Relaxed structures from a DFT study of Al on Zn's site in ZnSe (F-43m)

They can include metastable forms and reference structures, such as a clean host or a free molecule. Learned potentials proposed many of the starting structures, and made any amorphous part.

A periodic cell (AlSe128Zn127, charge +1), relaxed in HSE06:
256
Lattice="-11.4021 11.4021 11.4021 11.4021 -11.4021 11.4021 11.4021 11.4021 -11.4021" pbc="T T T"
Se 9.977 9.976 -9.977
Zn 11.401 8.552 -8.552
Zn 8.557 11.4 -8.549
Se 9.975 7.127 -7.128
Se 7.128 9.975 -7.127
Se 12.825 9.976 -7.126
Zn 5.703 5.698 -5.7
Zn 8.554 8.549 -5.7
Zn 5.714 11.392 -5.691
Zn 11.401 11.399 -5.698
Se 4.28 4.276 -4.271
Se 7.128 7.124 -4.272
Se 12.826 7.128 -4.278
Se 4.278 9.974 -4.273
Se 9.976 9.972 -4.271
Se 7.128 12.828 -4.274
Zn 8.554 5.697 -2.855
Zn 14.262 5.711 -2.865
Zn 5.698 14.25 -2.853
Zn 5.702 2.848 -2.849
Zn 17.1 2.853 -2.849
Zn 2.851 5.698 -2.848
Zn 5.705 8.547 -2.846
Zn 11.404 8.55 -2.849
Zn 2.86 11.392 -2.836
Zn 8.554 11.401 -2.848
Zn 2.846 17.099 -2.846
Se 4.273 1.426 -1.427
Se 15.666 1.426 -1.414
Se 7.137 4.275 -1.414
Se 12.827 4.276 -1.438
Se 4.278 7.124 -1.423
Se 9.977 7.115 -1.414
Se 1.424 9.975 -1.423
Se 7.128 9.973 -1.422
Se 4.277 12.828 -1.423
Se 1.425 15.679 -1.419
Se 7.121 15.678 -1.43
Se 4.272 18.526 -1.429
Zn 17.107 0.004 0.004
Zn 2.843 2.848 -0.002
Zn 8.531 2.81 -0.02
Zn 14.272 2.89 -0.02
Zn 5.696 5.697 0.004
Zn 11.441 5.721 -0.02
Zn 2.851 8.549 0.003
Zn 8.555 8.556 0.004
Zn 0.001 11.4 0.007
Zn 5.703 11.401 0.003
Zn 2.852 14.25 0.007
Zn 8.548 14.253 -0.003
Zn -0.003 17.105 0.007
Zn 5.697 17.1 -0.002
Zn 2.847 19.951 -0.002
Se 4.273 -1.427 1.426
Se 15.666 -1.414 1.426
Se 1.422 1.424 1.424
Se 7.113 1.425 1.425
Se 18.534 1.425 1.425
Se -1.424 4.277 1.424
Se 4.269 4.276 1.425
Se 15.689 4.276 1.425
Se 1.423 7.127 1.425
Se 7.137 7.115 1.426
Se 12.827 7.139 1.425
Se -1.427 9.976 1.426
Se 4.28 9.972 1.425
Se 9.975 9.983 1.425
Se 1.426 12.826 1.427
Se 7.125 12.829 1.425
Se -1.428 15.679 1.427
Se 4.275 15.678 1.426
Se 1.425 18.529 1.426
Se 12.796 1.455 1.455
Se 10.006 4.246 1.456
Zn 5.702 -2.849 2.848
Zn 2.843 -0.002 2.848
Zn 8.531 -0.02 2.81
Zn -2.845 5.703 2.848
Zn 14.272 5.721 2.811
Zn 17.1 -2.849 2.853
Zn 14.272 -0.02 2.89
Zn -0.001 2.851 2.851
Zn 5.677 2.851 2.85
Al 11.401 2.851 2.85
Zn 17.125 2.851 2.85
Zn 2.843 5.703 2.853
Zn 8.531 5.721 2.891
Zn 5.702 8.55 2.853
Zn -0.001 8.552 2.85
Zn 11.401 8.574 2.85
Zn 2.853 11.399 2.85
Zn 8.549 11.409 2.853
Zn -0.001 14.253 2.85
Zn 5.7 14.253 2.851
Zn 2.853 17.106 2.851
Se 10.006 1.455 4.245
Se 12.796 4.245 4.246
Se 4.279 -4.271 4.276
Se 7.137 -1.414 4.275
Se 12.827 -1.438 4.276
Se -1.424 1.424 4.277
Se 4.269 1.425 4.276
Se 15.689 1.425 4.276
Se -4.271 4.276 4.276
Se 1.422 4.277 4.277
Se 7.113 4.276 4.276
Se -1.425 7.127 4.276
Se 4.273 7.128 4.275
Se 9.976 7.139 4.276
Se 15.666 7.115 4.274
Se 1.425 9.976 4.275
Se 7.124 9.979 4.275
Se -1.428 12.826 4.274
Se 4.275 12.827 4.275
Se 1.426 15.679 4.274
Se 7.125 15.677 4.276
Zn 5.703 -5.7 5.698
Zn 8.554 -2.855 5.697
Zn 14.262 -2.865 5.711
Zn 2.851 -2.848 5.698
Zn 5.696 0.004 5.697
Zn 11.441 -0.02 5.721
Zn -2.845 2.848 5.703
Zn 14.272 2.811 5.721
Zn 2.843 2.853 5.703
Zn 8.531 2.89 5.721
Zn -5.697 5.697 5.697
Zn -0.001 5.704 5.704
Zn 5.686 5.711 5.711
Zn 11.361 5.721 5.721
Zn -2.853 8.548 5.698
Zn 2.847 8.555 5.703
Zn 8.54 8.566 5.711
Zn -0.003 11.4 5.694
Zn 5.697 11.405 5.703
Zn -2.853 14.25 5.694
Zn 2.852 14.255 5.694
Zn 8.548 14.253 5.704
Zn 0.001 17.105 5.694
Se 9.975 -7.128 7.127
Se 7.128 -4.272 7.124
Se 12.826 -4.278 7.128
Se 4.278 -1.422 7.124
Se 9.977 -1.414 7.115
Se 1.423 1.425 7.127
Se 7.137 1.427 7.115
Se 12.827 1.425 7.139
Se -1.425 4.276 7.127
Se 4.273 4.275 7.128
Se 9.976 4.276 7.139
Se 15.666 4.275 7.115
Se -4.28 7.123 7.123
Se 1.425 7.131 7.131
Se 7.123 7.129 7.129
Se 12.825 7.115 7.115
Se -1.426 9.975 7.124
Se 4.272 9.98 7.13
Se 9.976 9.979 7.128
Se -4.278 12.828 7.124
Se 1.425 12.827 7.12
Se 7.121 12.827 7.131
Se -1.427 15.679 7.12
Se 4.277 15.677 7.124
Zn 8.554 -5.7 8.549
Zn 5.705 -2.846 8.547
Zn 11.404 -2.849 8.55
Zn 2.851 0.003 8.549
Zn 5.702 2.853 8.55
Zn -2.853 5.698 8.549
Zn -5.706 8.547 8.547
Zn 11.399 8.55 8.55
Zn -2.862 11.392 8.537
Zn 2.846 11.406 8.547
Zn -0.001 14.253 8.529
Zn 11.401 -8.552 8.552
Zn 8.554 0.004 8.556
Zn -0.001 2.851 8.552
Zn 11.401 2.851 8.574
Zn 2.847 5.703 8.555
Zn 8.54 5.711 8.566
Zn -0.003 8.554 8.553
Zn 5.696 8.556 8.556
Zn 8.549 11.405 8.555
Se 9.977 -9.977 9.976
Se 7.128 -7.127 9.975
Se 12.825 -7.126 9.976
Se 4.278 -4.273 9.974
Se 9.976 -4.271 9.972
Se 1.424 -1.423 9.975
Se 7.128 -1.422 9.973
Se -1.427 1.426 9.976
Se 4.279 1.425 9.972
Se 9.975 1.425 9.983
Se 1.425 4.275 9.976
Se 7.124 4.275 9.979
Se -1.426 7.124 9.975
Se 4.272 7.13 9.98
Se 9.976 7.128 9.979
Se -4.279 9.974 9.974
Se 1.423 9.988 9.988
Se 7.122 9.98 9.98
Se 12.827 9.972 9.972
Se -1.426 12.827 9.965
Zn 8.557 -8.549 11.4
Zn 5.714 -5.691 11.392
Zn 11.401 -5.698 11.399
Zn 2.86 -2.836 11.392
Zn 8.554 -2.848 11.401
Zn 0.001 0.007 11.4
Zn 5.703 0.003 11.401
Zn 2.853 2.851 11.399
Zn 8.549 2.853 11.409
Zn -0.003 5.694 11.4
Zn 5.697 5.703 11.405
Zn -2.862 8.537 11.392
Zn 2.846 8.547 11.406
Zn 8.549 8.555 11.405
Zn -5.716 11.392 11.392
Zn -0.041 11.382 11.382
Zn 11.401 11.399 11.399
Se 7.128 -4.274 12.828
Se 4.277 -1.423 12.828
Se 1.426 1.427 12.826
Se 7.125 1.425 12.829
Se -1.428 4.274 12.826
Se 4.275 4.275 12.827
Se -4.278 7.124 12.828
Se 1.425 7.12 12.827
Se 7.121 7.131 12.827
Se -1.426 9.965 12.827
Zn 5.698 -2.853 14.25
Zn 2.852 0.007 14.25
Zn 8.548 -0.003 14.253
Zn -0.001 2.85 14.253
Zn 5.7 2.851 14.253
Zn -2.853 5.694 14.25
Zn 2.852 5.694 14.255
Zn 8.548 5.704 14.253
Zn -0.001 8.529 14.253
Se 1.425 -1.419 15.679
Se 7.121 -1.43 15.678
Se -1.428 1.427 15.679
Se 4.276 1.426 15.679
Se 1.426 4.274 15.679
Se 7.125 4.276 15.677
Se -1.427 7.12 15.679
Se 4.277 7.124 15.677
Zn 2.846 -2.846 17.099
Zn -0.003 0.007 17.105
Zn 5.697 -0.002 17.1
Zn 2.853 2.85 17.106
Zn 0.001 5.694 17.105
Se 4.272 -1.429 18.526
Se 1.425 1.426 18.529
Zn 2.847 -0.002 19.951

A periodic cell (AlSe128Zn127, charge +1), relaxed in DD-r2SCAN (15.6% exact exchange):
256
Lattice="-11.328 11.328 11.328 11.328 -11.328 11.328 11.328 11.328 -11.328" pbc="T T T"
Se 9.913 9.911 -9.913
Zn 11.327 8.496 -8.496
Zn 8.502 11.326 -8.494
Se 9.91 7.08 -7.081
Se 7.081 9.911 -7.081
Se 12.742 9.911 -7.079
Zn 5.666 5.662 -5.663
Zn 8.498 8.493 -5.663
Zn 5.677 11.318 -5.654
Zn 11.327 11.325 -5.661
Se 4.251 4.249 -4.244
Se 7.081 7.078 -4.245
Se 12.742 7.081 -4.25
Se 4.249 9.91 -4.246
Se 9.911 9.908 -4.244
Se 7.081 12.745 -4.246
Zn 5.665 2.83 -2.83
Zn 16.99 2.834 -2.83
Zn 2.832 5.661 -2.829
Zn 8.498 5.661 -2.837
Zn 14.169 5.674 -2.846
Zn 5.667 8.492 -2.828
Zn 11.329 8.494 -2.83
Zn 2.841 11.318 -2.818
Zn 8.498 11.327 -2.829
Zn 5.662 14.158 -2.833
Zn 2.828 16.989 -2.826
Se 4.246 1.417 -1.417
Se 15.565 1.416 -1.406
Se 7.089 4.248 -1.406
Se 12.743 4.248 -1.428
Se 4.25 7.078 -1.414
Se 9.911 7.07 -1.406
Se 1.414 9.911 -1.414
Se 7.081 9.909 -1.414
Se 4.249 12.745 -1.414
Se 1.416 15.577 -1.41
Se 7.075 15.576 -1.42
Se 4.245 18.406 -1.419
Zn 16.997 0.003 0.003
Zn 2.825 2.83 -0.002
Zn 8.474 2.794 -0.021
Zn 14.18 2.87 -0.021
Zn 5.658 5.661 0.003
Zn 11.365 5.685 -0.021
Zn 2.832 8.493 0.003
Zn 8.498 8.502 0.003
Zn 0.001 11.326 0.007
Zn 5.666 11.327 0.003
Zn 2.833 14.158 0.007
Zn 8.492 14.16 -0.003
Zn -0.003 16.994 0.007
Zn 5.661 16.989 -0.001
Zn 2.829 19.821 -0.001
Se 4.246 -1.417 1.417
Se 15.565 -1.406 1.416
Se 1.413 1.415 1.415
Se 7.067 1.416 1.416
Se 12.717 1.442 1.442
Se 18.413 1.415 1.415
Se -1.415 4.249 1.415
Se 4.241 4.249 1.415
Se 9.938 4.222 1.442
Se 15.587 4.248 1.416
Se 1.414 7.081 1.415
Se 7.09 7.07 1.416
Se 12.743 7.092 1.416
Se -1.417 9.911 1.417
Se 4.251 9.908 1.416
Se 9.91 9.918 1.415
Se 1.417 12.743 1.418
Se 7.079 12.745 1.415
Se -1.418 15.577 1.418
Se 4.248 15.577 1.417
Se 1.416 18.408 1.417
Zn 5.665 -2.831 2.83
Zn 16.99 -2.83 2.834
Zn 2.825 -0.002 2.83
Zn 8.474 -0.021 2.794
Zn -0.001 2.832 2.832
Zn 5.641 2.832 2.832
Al 11.327 2.832 2.832
Zn 17.014 2.832 2.832
Zn -2.826 5.666 2.83
Zn 2.825 5.666 2.834
Zn 14.18 5.685 2.794
Zn -0.001 8.496 2.832
Zn 5.665 8.494 2.834
Zn 11.327 8.519 2.832
Zn 2.834 11.325 2.832
Zn 8.493 11.335 2.834
Zn -0.001 14.16 2.832
Zn 5.663 14.16 2.832
Zn 2.834 16.995 2.832
Zn 14.18 -0.021 2.87
Zn 8.474 5.685 2.87
Se 4.251 -4.244 4.249
Se 7.089 -1.406 4.248
Se 12.743 -1.428 4.248
Se -1.415 1.415 4.249
Se 4.241 1.415 4.249
Se 9.937 1.442 4.222
Se 15.587 1.416 4.248
Se -4.243 4.249 4.249
Se 1.413 4.249 4.249
Se 7.068 4.248 4.248
Se 12.717 4.222 4.222
Se -1.415 7.081 4.249
Se 4.246 7.081 4.247
Se 9.912 7.092 4.248
Se 15.565 7.07 4.248
Se 1.416 9.911 4.247
Se 7.078 9.914 4.247
Se -1.418 12.743 4.246
Se 4.248 12.743 4.247
Se 1.417 15.577 4.246
Se 7.079 15.575 4.249
Zn 5.666 -5.663 5.662
Zn 2.832 -2.829 5.662
Zn 8.498 -2.838 5.661
Zn 14.169 -2.846 5.674
Zn 5.658 0.003 5.661
Zn 11.365 -0.021 5.685
Zn -2.826 2.83 5.666
Zn 2.825 2.834 5.666
Zn 14.18 2.794 5.685
Zn 8.474 2.87 5.685
Zn -5.659 5.661 5.661
Zn -0.001 5.667 5.667
Zn 5.65 5.674 5.674
Zn 11.289 5.685 5.685
Zn -2.834 8.493 5.662
Zn 2.829 8.499 5.665
Zn 8.485 8.51 5.674
Zn -0.003 11.326 5.657
Zn 5.661 11.33 5.665
Zn -2.835 14.158 5.657
Zn 2.833 14.162 5.657
Zn 8.492 14.16 5.667
Zn 0.001 16.994 5.657
Se 9.91 -7.081 7.081
Se 7.081 -4.245 7.078
Se 12.742 -4.25 7.081
Se 4.25 -1.414 7.078
Se 9.911 -1.406 7.07
Se 1.414 1.415 7.081
Se 7.089 1.416 7.07
Se 12.743 1.416 7.092
Se -1.415 4.249 7.081
Se 4.246 4.247 7.081
Se 9.911 4.248 7.092
Se 15.565 4.248 7.07
Se -4.251 7.078 7.078
Se 1.416 7.084 7.084
Se 7.077 7.082 7.082
Se 12.743 7.07 7.07
Se -1.416 9.911 7.078
Se 4.245 9.914 7.083
Se 9.912 9.914 7.081
Se -4.25 12.745 7.078
Se 1.416 12.743 7.074
Se 7.075 12.743 7.084
Se -1.418 15.577 7.074
Se 4.249 15.575 7.078
Zn 11.327 -8.496 8.496
Zn 8.498 -5.663 8.493
Zn 5.667 -2.828 8.492
Zn 11.329 -2.831 8.495
Zn 2.832 0.002 8.493
Zn 8.498 0.003 8.502
Zn -0.001 2.832 8.496
Zn 5.665 2.834 8.495
Zn 11.327 2.832 8.519
Zn -2.834 5.662 8.493
Zn 2.829 5.665 8.499
Zn 8.485 5.674 8.51
Zn -5.669 8.492 8.492
Zn -0.003 8.497 8.498
Zn 5.659 8.5 8.5
Zn 11.325 8.494 8.495
Zn -2.843 11.318 8.482
Zn 2.828 11.331 8.49
Zn 8.494 11.33 8.499
Zn -0.001 14.16 8.473
Se 9.913 -9.913 9.912
Se 7.081 -7.081 9.911
Se 12.742 -7.079 9.912
Se 4.249 -4.246 9.91
Se 9.911 -4.244 9.908
Se 1.414 -1.414 9.911
Se 7.081 -1.414 9.909
Se -1.417 1.417 9.912
Se 4.251 1.415 9.908
Se 9.91 1.415 9.918
Se 1.416 4.247 9.912
Se 7.078 4.247 9.914
Se -1.416 7.078 9.911
Se 4.245 7.083 9.914
Se 9.912 7.081 9.914
Se -4.251 9.91 9.91
Se 1.415 9.922 9.922
Se 7.077 9.914 9.914
Se 12.744 9.908 9.908
Se -1.416 12.744 9.9
Zn 8.502 -8.494 11.326
Zn 5.677 -5.654 11.318
Zn 11.327 -5.661 11.325
Zn 2.841 -2.818 11.318
Zn 8.498 -2.829 11.327
Zn 0.001 0.007 11.326
Zn 5.666 0.002 11.327
Zn 2.834 2.832 11.325
Zn 8.493 2.834 11.335
Zn -0.003 5.657 11.326
Zn 5.661 5.665 11.331
Zn -2.842 8.482 11.318
Zn 2.828 8.49 11.331
Zn 8.494 8.499 11.331
Zn -5.678 11.318 11.318
Zn -0.039 11.307 11.307
Zn 11.327 11.325 11.325
Se 7.081 -4.247 12.745
Se 4.249 -1.414 12.745
Se 1.417 1.418 12.743
Se 7.079 1.415 12.745
Se -1.418 4.246 12.743
Se 4.248 4.247 12.743
Se -4.25 7.078 12.745
Se 1.416 7.074 12.743
Se 7.075 7.084 12.744
Se -1.416 9.9 12.744
Zn 5.662 -2.833 14.158
Zn 2.833 0.007 14.158
Zn 8.492 -0.003 14.16
Zn -0.001 2.832 14.16
Zn 5.663 2.832 14.16
Zn -2.835 5.657 14.158
Zn 2.833 5.657 14.162
Zn 8.492 5.667 14.16
Zn -0.001 8.473 14.16
Se 1.416 -1.41 15.577
Se 7.075 -1.42 15.577
Se -1.418 1.418 15.577
Se 4.248 1.417 15.577
Se 1.417 4.246 15.577
Se 7.079 4.249 15.575
Se -1.418 7.074 15.577
Se 4.249 7.078 15.575
Zn 2.828 -2.826 16.989
Zn -0.003 0.007 16.994
Zn 5.661 -0.001 16.99
Zn 2.834 2.832 16.995
Zn 0.001 5.657 16.994
Se 4.245 -1.419 18.406
Se 1.416 1.417 18.409
Zn 2.829 -0.001 19.821

A periodic cell (AlSe128Zn127, charge +1), relaxed in r2SCAN:
256
Lattice="-11.3332 11.3332 11.3332 11.3332 -11.3332 11.3332 11.3332 11.3332 -11.3332" pbc="T T T"
Se 9.917 9.916 -9.917
Zn 11.332 8.5 -8.5
Zn 8.506 11.331 -8.498
Se 9.915 7.084 -7.085
Se 7.084 9.915 -7.084
Se 12.748 9.916 -7.082
Zn 5.669 5.664 -5.665
Zn 8.502 8.497 -5.665
Zn 5.68 11.323 -5.656
Zn 11.332 11.33 -5.664
Se 12.748 7.085 -4.252
Se 4.253 4.25 -4.246
Se 7.085 7.081 -4.247
Se 4.251 9.914 -4.248
Se 9.915 9.912 -4.246
Se 7.085 12.75 -4.248
Zn 5.667 2.831 -2.832
Zn 16.998 2.836 -2.832
Zn 2.834 5.664 -2.83
Zn 8.502 5.664 -2.839
Zn 14.176 5.677 -2.847
Zn 5.67 8.496 -2.829
Zn 11.335 8.499 -2.832
Zn 2.843 11.323 -2.819
Zn 8.502 11.332 -2.831
Zn 5.665 14.164 -2.835
Zn 2.83 16.997 -2.828
Se 4.247 1.417 -1.418
Se 15.573 1.417 -1.407
Se 7.092 4.25 -1.407
Se 12.749 4.25 -1.429
Se 4.252 7.081 -1.414
Se 9.916 7.074 -1.407
Se 1.415 9.915 -1.415
Se 7.085 9.914 -1.414
Se 4.251 12.75 -1.415
Se 1.417 15.584 -1.41
Se 7.078 15.583 -1.421
Se 4.247 18.414 -1.419
Zn 17.005 0.003 0.003
Zn 2.826 2.831 -0.002
Zn 8.478 2.795 -0.021
Zn 14.187 2.871 -0.021
Zn 5.66 5.664 0.003
Zn 11.371 5.688 -0.021
Zn 2.834 8.497 0.003
Zn 8.502 8.505 0.003
Zn 0.001 11.331 0.007
Zn 5.669 11.332 0.003
Zn 2.835 14.164 0.007
Zn 8.496 14.167 -0.003
Zn -0.003 17.002 0.007
Zn 5.663 16.997 -0.001
Zn 2.83 19.83 -0.001
Se 4.247 -1.418 1.417
Se 15.573 -1.407 1.417
Se 1.414 1.415 1.415
Se 7.07 1.417 1.417
Se 12.726 1.439 1.439
Se 18.422 1.416 1.416
Se 9.939 4.227 1.439
Se 15.595 4.25 1.417
Se -1.415 4.251 1.415
Se 4.243 4.251 1.416
Se 1.415 7.084 1.416
Se 7.092 7.074 1.417
Se 12.749 7.096 1.417
Se -1.418 9.916 1.418
Se 4.253 9.912 1.416
Se 9.915 9.923 1.416
Se 1.417 12.748 1.419
Se 7.082 12.751 1.416
Se -1.419 15.584 1.419
Se 4.25 15.584 1.418
Se 1.417 18.417 1.418
Zn 5.667 -2.832 2.831
Zn 16.998 -2.832 2.836
Zn 2.826 -0.002 2.831
Zn 8.478 -0.022 2.795
Zn -0.001 2.833 2.833
Zn 5.643 2.833 2.833
Al 11.333 2.833 2.833
Zn 17.022 2.833 2.833
Zn -2.827 5.669 2.831
Zn 2.826 5.669 2.835
Zn 14.187 5.688 2.795
Zn -0.001 8.5 2.833
Zn 5.667 8.499 2.836
Zn 11.332 8.523 2.834
Zn 2.835 11.33 2.833
Zn 8.497 11.34 2.835
Zn -0.001 14.166 2.833
Zn 5.666 14.166 2.833
Zn 2.835 17.002 2.833
Zn 14.187 -0.022 2.872
Zn 8.478 5.688 2.872
Se 9.938 1.439 4.227
Se 7.07 4.25 4.25
Se 12.726 4.227 4.227
Se 4.247 7.085 4.249
Se 1.417 9.916 4.249
Se 7.081 9.919 4.249
Se -1.419 12.748 4.248
Se 4.25 12.749 4.249
Se 1.417 15.585 4.248
Se 4.253 -4.246 4.25
Se 7.092 -1.407 4.25
Se 12.749 -1.429 4.25
Se -1.415 1.415 4.251
Se 4.243 1.416 4.251
Se 15.595 1.417 4.25
Se -4.244 4.251 4.251
Se 1.414 4.251 4.251
Se -1.416 7.084 4.251
Se 9.916 7.096 4.25
Se 15.573 7.074 4.25
Se 7.082 15.582 4.251
Zn 5.669 -5.665 5.664
Zn 2.834 -2.831 5.664
Zn 8.502 -2.839 5.664
Zn 14.176 -2.847 5.677
Zn 5.66 0.003 5.664
Zn 11.37 -0.022 5.688
Zn -2.827 2.831 5.669
Zn 2.826 2.835 5.669
Zn 14.187 2.795 5.688
Zn 8.478 2.871 5.688
Zn -5.662 5.664 5.664
Zn -0.001 5.669 5.669
Zn 5.652 5.677 5.677
Zn 11.294 5.688 5.688
Zn -2.835 8.497 5.664
Zn 2.83 8.503 5.668
Zn 8.489 8.514 5.677
Zn -0.003 11.331 5.66
Zn 5.663 11.336 5.668
Zn -2.836 14.165 5.66
Zn 2.835 14.168 5.66
Zn 8.496 14.166 5.67
Zn 0.001 17.002 5.66
Se 9.915 -7.085 7.084
Se 12.748 -4.252 7.085
Se 7.085 -4.247 7.081
Se 4.252 -1.415 7.081
Se 9.916 -1.407 7.074
Se 1.415 1.416 7.084
Se 7.092 1.417 7.074
Se 12.749 1.417 7.096
Se 4.247 4.249 7.085
Se 9.916 4.25 7.096
Se 15.573 4.25 7.074
Se -1.416 4.251 7.084
Se -4.253 7.081 7.081
Se 1.416 7.087 7.087
Se 7.08 7.085 7.086
Se 12.749 7.074 7.074
Se -1.417 9.915 7.081
Se 4.247 9.919 7.086
Se 9.916 9.919 7.085
Se 1.417 12.749 7.077
Se 7.078 12.749 7.087
Se -4.252 12.751 7.081
Se -1.418 15.584 7.077
Se 4.251 15.582 7.081
Zn 11.332 -8.5 8.5
Zn 8.502 -5.665 8.497
Zn 5.67 -2.829 8.496
Zn 11.335 -2.832 8.499
Zn 2.834 0.003 8.497
Zn 8.502 0.003 8.506
Zn -0.001 2.833 8.5
Zn 5.667 2.836 8.499
Zn 11.332 2.833 8.523
Zn -2.835 5.664 8.497
Zn 2.83 5.668 8.503
Zn 8.489 5.677 8.514
Zn -5.671 8.496 8.496
Zn -0.003 8.501 8.501
Zn 5.662 8.504 8.504
Zn 11.33 8.499 8.499
Zn -2.844 11.323 8.486
Zn 2.83 11.336 8.494
Zn 8.498 11.336 8.503
Zn -0.001 14.166 8.477
Se 9.917 -9.917 9.916
Se 7.085 -7.084 9.915
Se 12.748 -7.083 9.916
Se 4.251 -4.248 9.914
Se 9.915 -4.246 9.913
Se 1.415 -1.415 9.915
Se 7.085 -1.414 9.914
Se -1.418 1.418 9.916
Se 4.253 1.416 9.913
Se 9.915 1.416 9.923
Se 1.417 4.248 9.916
Se 7.081 4.249 9.919
Se -1.417 7.081 9.915
Se 4.247 7.086 9.919
Se 9.917 7.085 9.919
Se -4.253 9.914 9.914
Se 1.416 9.926 9.926
Se 7.08 9.919 9.919
Se 12.75 9.912 9.913
Se -1.417 12.75 9.904
Zn 8.506 -8.498 11.331
Zn 5.68 -5.656 11.323
Zn 11.332 -5.664 11.331
Zn 2.843 -2.819 11.323
Zn 8.502 -2.83 11.332
Zn 0.001 0.007 11.331
Zn 5.669 0.003 11.332
Zn 2.835 2.833 11.33
Zn 8.497 2.835 11.34
Zn -0.003 5.66 11.331
Zn 5.663 5.668 11.336
Zn -2.844 8.486 11.323
Zn 2.829 8.494 11.336
Zn 8.498 8.503 11.336
Zn -5.681 11.323 11.323
Zn -0.039 11.312 11.312
Zn 11.333 11.33 11.331
Se 1.417 1.419 12.749
Se -1.419 4.248 12.748
Se 4.25 4.249 12.749
Se 1.417 7.077 12.749
Se 7.078 7.087 12.749
Se -1.417 9.904 12.75
Se 7.085 -4.248 12.751
Se 4.251 -1.415 12.751
Se 7.082 1.416 12.751
Se -4.252 7.081 12.751
Zn 5.665 -2.835 14.164
Zn 2.835 0.007 14.165
Zn 8.496 -0.003 14.167
Zn -0.001 2.833 14.167
Zn 5.666 2.833 14.167
Zn -2.836 5.66 14.165
Zn 2.834 5.66 14.169
Zn 8.496 5.669 14.166
Zn -0.001 8.477 14.167
Se 1.417 -1.41 15.584
Se 7.078 -1.421 15.584
Se -1.419 1.419 15.585
Se 4.25 1.418 15.584
Se 1.417 4.248 15.585
Se 7.082 4.251 15.582
Se -1.418 7.077 15.584
Se 4.251 7.081 15.582
Zn 2.83 -2.828 16.997
Zn -0.003 0.007 17.002
Zn 5.663 -0.001 16.997
Zn 2.835 2.833 17.003
Zn 0.001 5.66 17.002
Se 4.247 -1.419 18.414
Se 1.417 1.418 18.417
Zn 2.83 -0.001 19.83
